Relaxed structures from a DFT study of interstitial Si near the interface of HfO2/SiO2 on Si(001)

They can include metastable forms and reference structures, such as a clean host or a free molecule. Learned potentials proposed many of the starting structures, and made any amorphous part.

A periodic cell (H4Hf33O130Si123, charge +1, net moment 1 μB), relaxed in r2SCAN:
290
Lattice="10.8885 0 0 0 10.8885 0 1.0762 -0.3654 37.9438" pbc="T T T"
O 2.865 2.703 0.103
O 8.331 8.082 0.163
Si 9.468 9.243 0.246
Si 4.041 3.832 0.266
Si 1.602 1.71 0.39
Si 2.013 7.027 0.356
Si 4.114 9.361 0.394
Si 7.52 1.773 0.539
Si 7.211 6.944 0.472
Si 9.192 3.552 0.577
Si 0.252 8.123 1.523
Si 2.836 0.025 1.588
Si 5.684 2.753 1.628
Si 8.489 -0.006 1.692
Si 3.035 5.437 1.699
Si 5.644 8.168 1.72
Si 0.112 2.739 1.828
Si 8.319 5.357 1.772
Si 4.282 1.349 2.953
Si 9.796 6.765 2.977
Si 1.542 9.505 2.978
Si 7.044 9.544 3.027
Si 1.571 4.129 3.051
Si 6.939 4.073 3.136
Si 4.354 6.776 3.107
Si 9.794 1.267 3.17
Si 8.415 8.137 4.35
Si 5.639 -0.002 4.365
Si 2.941 2.709 4.357
Si 8.361 2.676 4.421
Si 0.225 5.461 4.423
Si 2.925 8.16 4.367
Si 5.657 5.437 4.514
Si 0.267 10.809 4.473
Si 4.298 9.512 5.747
Si 1.619 1.341 5.771
Si 6.994 1.332 5.766
Si 4.265 4.05 5.785
Si 9.746 4.06 5.759
Si 1.582 6.815 5.766
Si 7.07 6.805 5.787
Si 9.748 9.467 5.778
Si 2.964 -0.014 7.146
Si 8.374 -0.036 7.1
Si 0.227 2.696 7.118
Si 5.651 2.699 7.125
Si 2.923 5.439 7.121
Si 8.405 5.418 7.148
Si 0.218 8.128 7.149
Si 5.675 8.159 7.123
Si 4.327 1.348 8.511
Si 9.731 1.327 8.465
Si 7.016 4.049 8.489
Si 1.575 4.082 8.482
Si 4.31 6.774 8.48
Si 9.757 6.775 8.525
Si 1.584 9.494 8.488
Si 7.041 9.513 8.494
Si 11.071 -0.055 9.821
Si 2.967 2.749 9.831
Si 8.366 2.672 9.847
Si 2.965 8.142 9.847
Si 5.708 -0.005 9.857
Si 5.664 5.41 9.854
Si 11.109 5.408 9.876
Si 8.381 8.142 9.871
Si 1.574 1.345 11.073
Si 9.705 4.045 11.198
Si 1.598 6.781 11.211
Si 7.007 6.775 11.22
Si 4.368 9.504 11.184
Si 7.041 1.326 11.283
Si 4.334 4.068 11.268
Si 9.721 9.503 11.261
Si 2.982 0.047 12.396
Si 11.083 2.62 12.447
Si 8.352 5.414 12.58
Si 2.975 5.471 12.6
Si 11.125 8.138 12.573
Si 5.696 8.152 12.617
Si 8.347 -0.07 12.693
Si 5.694 2.693 12.663
Si 1.565 3.989 13.737
Si 1.68 9.575 13.745
Si 4.297 1.266 13.931
Si 9.791 1.296 13.941
Si 9.76 6.765 13.927
Si 4.259 6.893 14.024
Si 7.027 4.078 14.052
Si 7.022 9.446 14.147
Si 2.655 2.455 15.098
Si 10.967 5.137 15.077
Si 0.567 0.153 15.161
Si 8.747 2.931 15.229
Si 3.291 8.739 15.216
Si 5.114 10.355 15.24
Si 5.853 5.752 15.287
Si 8.26 7.8 15.435
O 1.586 1.34 15.653
O 9.873 4.047 15.702
O 7.062 6.743 15.776
H 0.883 5.761 16.153
O 3.132 3.217 16.462
H 5.381 -0.106 16.648
O 8.223 2.18 16.594
O 11.188 10.2 16.558
O 5.081 5.451 16.708
O 2.505 8.629 16.7
O 8.926 8.027 16.945
Si 1.28 9.327 17.518
O 6.639 3.752 17.876
Si 2.716 3.304 18.016
O 10.14 5.863 17.965
Si 7.937 2.797 18.062
Si 5.373 4.723 18.102
O 1.188 3.883 18.178
Si 9.83 7.438 18.154
O 11.236 8.223 18.248
O 9.355 3.448 18.553
O 2.888 1.83 18.686
O 3.942 4.175 18.662
Si 10.621 4.476 18.68
O 1.931 10.243 18.696
O 7.385 1.728 19.124
O 5.952 5.71 19.287
O 7.342 10.04 19.526
Si 2.286 0.644 19.573
O 8.994 7.632 19.597
Si 7.819 0.567 20.153
O 9.446 0.633 20.163
O 10.806 4.821 20.239
Hf 6.546 8.392 20.152
O 1.048 1.305 20.36
O 3.32 0.152 20.8
Si 6.398 5.189 20.8
O 7.865 4.579 21.038
Si 4.537 9.821 21.083
Si 10.553 1.19 21.158
Si 9.308 8.011 21.18
O 5.282 4.164 21.397
O 10.445 9.043 21.426
O 6.342 6.667 21.471
O 7.255 0.818 21.644
O 3.333 5.861 21.641
Hf 9.764 4.562 21.838
O 7.867 8.539 21.795
O 10.156 2.557 21.982
O 4.013 8.464 22
O 9.424 6.666 22.131
O 2.91 3.142 22.177
Si 3.901 4.417 22.187
O 1.499 7.74 22.165
Si 2.957 7.24 22.391
O 10.775 0.3 22.482
O 4.925 10.652 22.565
Hf 3.228 1.142 23.065
Hf 11.506 9.306 23.143
O 11.332 4.914 23.156
Hf 7.536 6.816 23.248
O 2.446 10.078 23.365
Hf 6.556 0.92 23.513
O 1.508 1.883 23.74
O 4.99 2.152 23.657
O 6.476 5.152 23.74
O 3.806 4.7 23.824
O 8.336 2.067 23.947
O 8.863 4.898 23.914
O 3.321 7.256 24.037
Hf 10.376 1.599 24.085
O 5.85 7.688 24.075
Hf 4.457 9.222 24.095
Hf 1.836 3.893 24.207
O 11.419 7.876 24.65
Hf 10.387 6.08 24.727
O 6.223 10.188 24.736
O 8.688 7.498 24.77
O 10.614 10.629 24.793
Hf 7.479 3.699 24.923
Hf 5.028 5.988 24.963
O 3.696 0.533 25.07
O 10.992 3.186 25.299
O 1.354 5.548 25.49
O 6.58 1.663 25.602
O 5.604 4.115 25.818
O 2.736 3.063 25.898
O 3.666 8.86 25.946
Hf 4.616 2.313 26.018
Hf 2.114 7.381 25.971
O 6.677 6.288 26.32
O 3.736 6.1 26.499
O 8.554 9.761 26.501
O 9.756 6.041 26.605
Hf 6.756 -0.232 26.709
O 7.985 3.76 26.837
Hf 8.254 7.602 26.777
Hf 10.453 10.435 26.809
O 1.431 0.824 26.854
O 9.896 1.491 26.943
O 1.228 9.151 26.866
Hf 2.968 10.502 26.9
Hf 0.948 2.762 27.171
O 4.762 0.652 27.374
O 6.427 8.808 27.533
Hf 6.482 4.855 27.817
O 5.04 3.225 28.029
O 9.905 7.977 28.05
O 1.889 6.976 28.056
O 7.335 1.027 28.192
O 10.378 3.938 28.19
Hf 8.857 2.502 28.332
O 2.31 3.817 28.305
Hf 3.255 5.592 28.478
O 7.967 6.141 28.525
Hf 9.901 5.87 28.757
O 5.183 6.268 28.826
O 2.738 9.735 28.839
O 10.579 10.385 28.884
Hf 11.656 8.551 28.986
Hf 5.663 1.698 29.246
O 0.931 1.909 29.322
O 7.266 3.442 29.364
Hf 5.742 8.259 29.366
O 5.428 10.445 29.733
O 3.73 1.479 29.853
O 11.055 6.942 30.096
O 9.28 1.917 30.233
Hf 2.381 2.967 30.197
O 2.951 5.095 30.369
O 7.348 8.159 30.351
Hf 3.578 10.336 30.508
Hf 10.889 0.536 30.587
O 9.516 4.688 30.718
O 4.343 8.412 30.818
O 0.894 9.379 30.882
O 5.822 2.523 31.209
Hf 7.912 3.262 31.367
O 1.951 0.867 31.582
O 1.043 3.704 31.606
Si 10.561 4.508 31.933
Si 7.693 8.396 31.916
O 7.056 4.939 32.046
O 3.478 3.36 32.076
Hf 11.15 7.87 32.142
O 2.375 7.204 32.243
O 9.157 7.84 32.173
O 9.866 0.124 32.257
O 7.458 9.953 32.255
Si 4.824 2.596 32.508
Hf 2.498 5.179 32.456
O 7.777 1.706 32.569
O 11.22 5.813 32.607
O 6.478 7.595 32.742
O 3.208 9.831 32.656
Si 8.382 0.252 32.889
O 4.269 1.102 32.862
O 4.71 5.937 32.924
Hf 4.042 7.938 32.945
Si 2.752 0.473 32.974
O 9.748 3.581 33.025
Si 6.361 5.936 33.08
O 5.437 3.313 33.833
O 11.174 8.724 33.918
O 1.925 0.762 34.291
O 2.429 5.191 34.405
O 8.224 0.062 34.505
O 7.176 5.83 34.484
Si 9.971 3.424 34.696
O 3.402 7.607 34.789
O 11.497 2.865 35.027
O 8.77 2.496 35.209
O 9.628 4.901 35.241
O 9.245 7.454 35.217
O 3.475 2.534 35.296
Si 1.947 1.944 35.421
Si 5.102 2.792 35.365
Si 2.429 6.444 35.431
Si 10.738 8.132 35.352
Si 7.795 1.232 35.538
O 6.183 1.561 35.503
Si 8.477 6.046 35.454
O 11.81 6.971 35.697
O 5.431 3.799 36.602
O 10.799 9.21 36.59
O 1.858 1.254 36.882
O 2.858 5.876 36.887
O 8.162 0.767 37.028
O 7.863 5.969 36.953
H 5.842 9.566 37.127
H 10.746 3.605 37.186
O 4.11 7.859 37.855

A periodic cell (H4Hf33O130Si123, charge +1, net moment 1 μB), relaxed in r2SCAN:
290
Lattice="10.8885 0 0 0 10.8885 0 1.0762 -0.3654 37.9438" pbc="T T T"
O 2.886 2.747 0.098
O 8.359 8.123 0.155
Si 9.489 9.293 0.24
Si 4.061 3.878 0.262
Si 1.625 1.754 0.402
Si 2.041 7.079 0.366
Si 4.146 9.406 0.383
Si 7.236 6.992 0.481
Si 7.547 1.822 0.554
Si 9.225 3.602 0.577
Si 0.284 8.186 1.52
Si 2.875 0.075 1.583
Si 5.715 2.815 1.628
Si 8.529 0.047 1.695
Si 3.074 5.491 1.699
Si 5.678 8.228 1.72
Si 0.147 2.798 1.833
Si 8.359 5.411 1.771
Si 4.321 1.404 2.948
Si 9.836 6.823 2.972
Si 1.583 9.561 2.975
Si 7.084 9.6 3.026
Si 6.979 4.131 3.134
Si 1.612 4.187 3.05
Si 4.396 6.83 3.104
Si 9.837 1.321 3.171
Si 8.462 8.198 4.345
Si 5.686 0.061 4.36
Si 8.406 2.737 4.415
Si 2.987 2.769 4.351
Si 0.272 5.526 4.418
Si 2.971 8.22 4.359
Si 0.319 -0.018 4.47
Si 5.707 5.501 4.509
Si 9.795 4.122 5.749
Si 4.347 9.573 5.738
Si 1.671 1.404 5.766
Si 7.043 1.395 5.759
Si 4.316 4.113 5.775
Si 1.633 6.878 5.759
Si 7.122 6.868 5.781
Si 9.799 9.53 5.771
Si 8.433 0.034 7.089
Si 3.021 0.052 7.136
Si 0.283 2.765 7.108
Si 5.706 2.767 7.114
Si 2.982 5.508 7.109
Si 8.463 5.485 7.139
Si 0.277 8.196 7.139
Si 5.732 8.227 7.112
Si 4.389 1.413 8.498
Si 9.791 1.396 8.455
Si 1.639 4.149 8.465
Si 7.074 4.117 8.475
Si 4.37 6.844 8.469
Si 9.822 6.841 8.512
Si 1.643 9.565 8.478
Si 7.103 9.581 8.477
Si 11.135 0.019 9.812
Si 5.779 0.067 9.841
Si 8.429 2.748 9.832
Si 3.031 2.818 9.81
Si 5.729 5.483 9.839
Si 3.033 8.221 9.833
Si 8.453 8.218 9.849
Si 0.295 5.48 9.859
Si 1.641 1.421 11.06
Si 4.4 4.132 11.244
Si 9.777 4.12 11.175
Si 1.67 6.86 11.192
Si 7.082 6.855 11.191
Si 4.44 9.584 11.17
Si 7.116 1.395 11.267
Si 9.787 9.575 11.25
Si 3.059 0.135 12.384
Si 11.143 2.691 12.431
Si 8.447 5.512 12.546
Si 5.766 2.762 12.635
Si 3.051 5.544 12.569
Si 5.786 8.236 12.588
Si 11.203 8.218 12.557
Si 8.423 0.007 12.688
Si 1.615 4.085 13.7
Si 1.768 9.648 13.724
Si 4.375 1.348 13.926
Si 9.886 1.351 13.946
Si 9.836 6.864 13.921
Si 7.133 4.149 13.98
Si 4.372 6.945 13.973
Si 7.093 9.529 14.14
Si 2.717 2.563 15.046
Si 11.021 5.221 15.069
Si 0.684 0.218 15.176
Si 8.819 3.005 15.19
Si 5.997 5.819 15.217
Si 3.38 8.756 15.157
Si 5.171 10.417 15.232
Si 8.355 7.912 15.448
O 1.671 1.445 15.625
O 9.931 4.124 15.696
O 7.188 6.811 15.734
H 0.912 5.85 16.16
O 3.145 3.4 16.389
O 8.226 2.253 16.525
H 5.434 -0.053 16.641
O 5.254 5.454 16.621
O 2.554 8.524 16.596
O 0.485 10.28 16.591
O 9.002 8.169 16.959
Si 1.439 9.315 17.489
Si 2.685 3.62 17.903
O 6.48 3.558 17.931
Si 7.9 2.768 18.018
Si 5.414 4.769 18.049
O 10.082 5.983 18.021
O 1.129 4.093 18.082
Si 9.867 7.58 18.207
O 11.325 8.286 18.246
O 9.257 3.549 18.512
O 3.871 4.535 18.551
O 2.276 10.158 18.613
O 2.906 2.22 18.721
Si 10.539 4.563 18.652
O 7.54 1.569 19.022
O 6.099 5.673 19.214
O 9.108 7.805 19.659
Si 3.142 9.759 19.975
O 6.955 10.067 19.987
O 0.82 1.755 20.129
Si 2.424 1.885 20.187
O 10.752 4.752 20.246
Si 7.749 0.562 20.254
O 9.394 0.441 20.357
Si 6.368 5.226 20.748
O 3.065 0.514 20.846
Si 10.571 1.2 21.12
Hf 5.835 8.821 21.057
O 7.814 4.634 21.164
O 5.231 4.164 21.257
Si 9.123 8.039 21.262
O 2.923 2.955 21.356
O 3.088 5.682 21.546
O 6.217 6.66 21.492
O 7.26 1.132 21.689
O 10.178 9.088 21.768
Si 3.769 4.26 21.906
Hf 9.736 4.541 21.858
O 10.047 2.48 22.036
O 7.702 8.476 21.989
O 9.34 6.628 22.125
O 4.151 8.06 22.114
O 1.469 7.659 22.183
O 11.286 0.369 22.332
Si 2.906 7.053 22.395
O 5.385 10.173 22.489
Hf 3.055 0.901 23.032
Hf 11.54 9.231 23.147
Hf 7.476 6.579 23.239
O 11.265 4.88 23.251
O 2.603 9.86 23.3
Hf 6.553 0.759 23.489
O 4.844 1.823 23.516
O 1.644 2.135 23.585
O 3.642 4.268 23.564
O 6.378 4.914 23.742
O 8.786 4.85 23.941
Hf 10.447 1.605 23.996
Hf 4.496 8.991 24.039
O 8.418 1.928 24.076
O 3.214 6.917 24.066
O 5.82 7.462 24.145
Hf 1.761 3.999 24.469
O 11.394 7.84 24.684
O 10.671 10.643 24.724
Hf 10.268 6.106 24.754
O 8.578 7.432 24.762
O 6.082 10.098 24.862
Hf 7.445 3.555 24.985
Hf 4.958 5.761 24.952
O 3.448 0.463 25.061
O 10.972 3.018 25.351
O 6.504 1.603 25.496
Hf 4.473 2.139 25.747
O 1.15 5.519 25.687
O 5.49 3.928 25.832
O 3.615 8.773 25.912
O 2.674 3.027 26.031
Hf 2.096 7.309 26.035
O 6.575 6.185 26.319
O 3.652 5.906 26.471
O 8.513 9.751 26.47
O 9.582 5.967 26.602
Hf 6.724 10.623 26.741
Hf 8.164 7.557 26.771
Hf 10.43 10.387 26.794
O 1.377 0.739 26.895
O 7.877 3.703 26.893
O 1.208 9.091 26.874
Hf 2.922 10.425 26.906
O 9.846 1.407 27.071
O 4.644 0.786 27.31
Hf 0.87 2.662 27.299
O 6.404 8.788 27.538
Hf 6.436 4.883 27.913
O 9.894 7.919 27.983
O 1.974 6.953 28.105
O 7.185 1.095 28.175
O 10.28 3.896 28.206
Hf 8.781 2.462 28.384
O 4.849 3.599 28.398
O 2.14 3.807 28.396
Hf 3.315 5.465 28.523
O 7.905 6.171 28.572
Hf 9.838 5.837 28.761
O 5.155 6.364 28.84
O 2.703 9.715 28.86
O 10.544 10.309 28.87
Hf 11.643 8.49 28.981
Hf 5.541 1.841 29.231
O 0.869 1.851 29.361
O 7.229 3.447 29.415
Hf 5.706 8.312 29.399
O 5.352 10.471 29.667
O 3.663 1.485 29.876
O 10.998 6.904 30.082
O 9.215 1.854 30.265
Hf 2.311 2.953 30.256
O 2.914 5.073 30.415
O 7.326 8.211 30.367
Hf 3.539 10.343 30.524
Hf 10.833 0.462 30.595
O 9.475 4.658 30.737
O 4.336 8.45 30.872
O 11.743 9.341 30.877
O 5.785 2.486 31.235
Hf 7.873 3.232 31.416
O 1.888 0.847 31.602
O 0.995 3.685 31.659
Si 7.659 8.391 31.942
Si 10.515 4.501 31.959
O 3.437 3.341 32.113
O 7.012 4.913 32.075
O 9.122 7.825 32.185
Hf 11.115 7.853 32.157
O 9.823 0.077 32.277
O 2.346 7.19 32.254
O 7.41 9.934 32.326
Si 4.782 2.567 32.529
Hf 2.467 5.169 32.494
O 7.747 1.685 32.621
O 11.18 5.807 32.623
O 6.443 7.572 32.744
O 3.137 9.813 32.679
Si 8.352 0.23 32.936
O 4.218 1.071 32.861
Si 2.693 0.454 32.995
O 4.673 5.926 32.962
Hf 4.006 7.935 32.965
O 9.696 3.582 33.053
Si 6.326 5.922 33.105
O 5.421 3.283 33.84
O 11.158 8.718 33.918
O 1.888 0.768 34.318
O 2.388 5.202 34.442
O 7.156 5.834 34.503
O 8.22 0.06 34.555
Si 9.943 3.433 34.724
O 3.364 7.623 34.807
O 11.473 2.875 35.04
O 8.743 2.509 35.242
O 9.225 7.473 35.218
O 3.458 2.541 35.3
O 9.608 4.916 35.258
Si 1.927 1.958 35.44
Si 5.088 2.791 35.382
Si 10.717 8.149 35.363
O 6.165 1.557 35.536
Si 8.459 6.064 35.469
Si 2.399 6.462 35.46
Si 7.779 1.237 35.575
O 11.78 6.986 35.728
O 5.434 3.827 36.588
O 10.796 9.252 36.576
O 1.858 1.282 36.906
O 2.854 5.911 36.912
O 7.859 6.006 36.972
O 8.159 0.787 37.064
H 5.87 9.606 37.112
H 10.781 3.657 37.187
O 4.145 7.899 37.845

A periodic cell (H4Hf33O130Si123), relaxed in r2SCAN:
290
Lattice="10.8885 0 0 0 10.8885 0 1.0762 -0.3654 37.9438" pbc="T T T"
O 2.87 2.745 0.124
O 8.338 8.125 0.186
Si 4.048 3.872 0.268
Si 9.476 9.287 0.255
Si 1.608 1.749 0.404
Si 2.023 7.067 0.369
Si 4.127 9.401 0.395
Si 7.219 6.985 0.489
Si 7.531 1.813 0.554
Si 9.204 3.594 0.585
Si 0.263 8.168 1.527
Si 2.85 0.067 1.59
Si 5.695 2.8 1.632
Si 8.505 0.038 1.703
Si 3.051 5.48 1.706
Si 5.655 8.214 1.728
Si 0.122 2.784 1.839
Si 8.334 5.399 1.78
Si 4.295 1.393 2.953
Si 9.81 6.81 2.98
Si 1.557 9.549 2.978
Si 7.057 9.589 3.031
Si 6.952 4.118 3.139
Si 1.585 4.174 3.054
Si 4.368 6.819 3.111
Si 9.809 1.311 3.178
Si 5.653 0.045 4.365
Si 8.374 2.722 4.421
Si 2.955 2.754 4.355
Si 0.241 5.508 4.423
Si 2.938 8.206 4.365
Si 8.43 8.182 4.35
Si 0.286 -0.035 4.472
Si 5.674 5.483 4.513
Si 4.311 9.557 5.742
Si 1.635 1.387 5.768
Si 7.008 1.379 5.762
Si 4.28 4.096 5.779
Si 9.76 4.107 5.754
Si 1.597 6.863 5.762
Si 7.086 6.85 5.784
Si 9.765 9.515 5.773
Si 2.979 0.032 7.138
Si 8.393 0.014 7.09
Si 0.242 2.744 7.109
Si 5.664 2.745 7.117
Si 2.942 5.49 7.11
Si 8.421 5.465 7.142
Si 0.235 8.177 7.141
Si 5.69 8.205 7.115
Si 4.345 1.39 8.5
Si 9.746 1.377 8.456
Si 1.595 4.131 8.462
Si 7.028 4.096 8.477
Si 4.326 6.823 8.474
Si 9.775 6.824 8.512
Si 1.599 9.543 8.481
Si 7.061 9.559 8.475
Si 5.73 0.035 9.839
Si 11.085 -0.006 9.81
Si 8.376 2.723 9.833
Si 2.986 2.8 9.806
Si 5.683 5.46 9.844
Si 2.982 8.195 9.839
Si 11.133 5.459 9.854
Si 8.399 8.193 9.852
Si 1.593 1.401 11.045
Si 4.35 4.111 11.247
Si 9.719 4.107 11.166
Si 1.613 6.832 11.195
Si 7.029 6.831 11.204
Si 4.397 9.547 11.174
Si 9.731 9.551 11.247
Si 7.056 1.365 11.264
Si 3.016 0.114 12.36
Si 11.086 2.675 12.402
Si 5.709 2.732 12.635
Si 2.993 5.517 12.573
Si 8.392 5.487 12.557
Si 5.721 8.189 12.616
Si 11.137 8.188 12.554
Si 8.353 -0.029 12.684
Si 1.554 4.052 13.684
Si 1.716 9.628 13.678
Si 4.309 1.323 13.921
Si 9.811 1.347 13.899
Si 9.773 6.843 13.941
Si 7.068 4.122 13.983
Si 4.294 6.902 14.012
Si 7.031 9.49 14.157
Si 2.644 2.532 15.045
Si 0.595 0.198 15.092
Si 10.982 5.2 15.064
Si 8.77 2.989 15.182
Si 3.301 8.75 15.151
Si 5.105 10.395 15.226
Si 5.899 5.74 15.265
Si 8.263 7.853 15.482
O 1.596 1.394 15.595
O 9.884 4.106 15.667
O 7.08 6.763 15.734
H 0.888 5.81 16.153
O 3.064 3.393 16.36
O 11.184 10.204 16.446
O 8.214 2.243 16.525
H 5.363 -0.071 16.633
O 2.453 8.561 16.572
O 5.209 5.297 16.668
O 8.877 8.068 17.003
Si 1.279 9.323 17.41
Si 2.654 3.414 17.924
O 6.554 3.521 18.043
O 10.085 5.92 18.017
Si 7.963 2.72 18.05
O 1.145 4.017 18.111
Si 5.39 4.642 18.119
Si 9.805 7.503 18.222
O 11.213 8.282 18.182
O 2.744 1.901 18.455
O 9.33 3.478 18.526
O 2.013 10.261 18.494
O 3.897 4.212 18.618
Si 10.584 4.521 18.683
O 7.671 1.455 18.983
O 5.977 5.663 19.237
Si 2.109 0.735 19.347
O 0.606 1.25 19.735
O 9.117 7.72 19.703
O 6.822 10.001 19.87
Si 7.684 0.44 20.222
O 10.8 4.77 20.266
Si 2.788 7.452 20.42
O 9.264 0.085 20.471
O 2.962 0.457 20.679
Si 6.431 5.238 20.737
O 4.203 8.237 20.675
Si 10.505 0.979 20.961
O 7.865 4.55 20.952
Hf 6.021 8.77 21.155
Si 9.284 7.951 21.307
O 5.378 4.173 21.354
O 6.432 6.668 21.509
O 7.161 1.068 21.613
O 3.047 3.043 21.68
O 3.391 5.816 21.724
O 10.529 8.83 21.711
O 10.033 2.342 21.753
Hf 9.673 4.401 21.777
O 1.967 7.746 22.025
Si 3.95 4.288 22.059
O 7.934 8.533 22.055
O 11.32 0.336 22.224
O 9.4 6.523 22.161
Hf 3.083 1.145 22.51
O 5.425 10.057 22.558
Si 2.372 6.437 22.971
Hf 0.829 9.356 23.169
O 2.737 9.995 23.238
O 10.991 4.404 23.308
Hf 7.539 6.673 23.355
Hf 6.595 0.754 23.475
O 4.853 1.758 23.469
O 1.7 2.051 23.611
O 3.869 4.379 23.751
O 6.406 4.996 23.776
Hf 10.543 1.714 23.852
O 8.458 2.038 23.957
O 8.737 4.967 24.036
O 5.815 7.593 24.041
O 3.351 7.192 24.178
Hf 1.817 4.036 24.339
Hf 4.439 9.239 24.263
O 11.56 7.843 24.562
O 10.767 -0.161 24.653
Hf 10.342 6.082 24.718
O 8.729 7.54 24.781
O 6.243 10.119 24.898
Hf 7.471 3.602 24.988
Hf 5.014 5.871 24.973
O 3.742 0.237 25.207
O 6.559 1.647 25.445
O 11.034 2.97 25.372
Hf 4.482 2.157 25.617
O 1.21 5.499 25.663
O 5.559 3.967 25.919
O 2.725 3.038 25.96
Hf 2.162 7.317 26.103
O 3.741 8.741 26.174
O 6.658 6.288 26.286
O 3.701 5.928 26.51
O 8.649 9.825 26.474
O 9.698 6.033 26.579
Hf 6.878 -0.198 26.744
Hf 8.277 7.623 26.775
Hf 10.568 10.483 26.753
O 1.492 0.773 26.913
O 7.963 3.761 26.892
O 1.275 9.121 26.883
Hf 3.055 10.479 27.026
O 9.932 1.456 27.119
Hf 0.952 2.709 27.237
O 4.68 1.015 27.375
O 6.553 8.866 27.559
Hf 6.494 4.939 27.871
O 9.948 7.936 28.028
O 1.984 6.949 28.146
O 7.25 1.179 28.175
O 10.369 3.954 28.214
Hf 8.863 2.539 28.389
O 2.227 3.815 28.385
O 4.888 3.759 28.504
Hf 3.394 5.481 28.549
O 7.979 6.2 28.541
Hf 9.91 5.877 28.762
O 5.216 6.449 28.824
O 10.61 10.343 28.846
Hf 11.68 8.528 29.006
O 2.718 9.736 28.969
Hf 5.57 1.943 29.169
O 0.903 1.883 29.375
O 7.273 3.502 29.403
Hf 5.778 8.361 29.386
O 5.398 10.493 29.611
O 3.725 1.529 29.914
O 11.03 6.935 30.126
Hf 2.34 2.974 30.245
O 9.244 1.896 30.278
O 2.924 5.111 30.434
O 7.379 8.213 30.387
Hf 10.862 0.491 30.582
Hf 3.642 10.392 30.563
O 9.501 4.683 30.749
O 4.442 8.501 30.918
O 11.697 9.368 30.909
O 5.818 2.531 31.233
Hf 7.89 3.256 31.4
O 1.915 0.86 31.607
O 1.022 3.705 31.667
Si 10.54 4.516 31.967
Si 7.683 8.412 31.962
O 3.457 3.367 32.125
O 7.049 4.943 32.087
O 9.137 7.843 32.243
Hf 11.124 7.869 32.163
O 9.846 0.121 32.282
O 2.372 7.217 32.259
O 7.431 9.963 32.322
Si 4.808 2.593 32.516
Hf 2.48 5.189 32.486
O 7.762 1.718 32.634
O 11.203 5.819 32.644
O 3.169 9.833 32.704
O 4.242 1.092 32.85
O 6.472 7.599 32.776
Si 8.375 0.264 32.926
Si 2.713 0.474 32.995
O 4.702 5.945 32.971
Hf 4.034 7.952 32.965
O 9.725 3.598 33.068
Si 6.352 5.946 33.111
O 5.433 3.297 33.846
O 11.181 8.733 33.942
O 1.908 0.785 34.321
O 2.41 5.213 34.446
O 8.239 0.077 34.55
O 7.171 5.843 34.519
Si 9.96 3.447 34.727
O 3.392 7.634 34.826
O 11.487 2.889 35.061
O 3.472 2.547 35.322
O 8.764 2.523 35.262
O 9.625 4.924 35.281
O 9.243 7.479 35.251
Si 1.939 1.969 35.441
Si 5.1 2.801 35.378
Si 10.738 8.154 35.373
O 6.179 1.57 35.543
Si 8.473 6.07 35.477
Si 2.423 6.471 35.457
Si 7.794 1.249 35.567
O 11.805 6.999 35.753
O 5.433 3.825 36.605
O 10.796 9.251 36.602
O 1.855 1.285 36.907
O 2.862 5.902 36.916
O 7.86 6.003 36.98
O 8.159 0.784 37.061
H 5.853 9.601 37.126
H 10.768 3.653 37.201
O 4.121 7.897 37.867
